First-principles data

r2SCAN run on monoclinic CoSi (cobalt monosilicide) (space group P21/c, #14), (10-2) surface, no spin finished: surface energy = 2.0 J/m²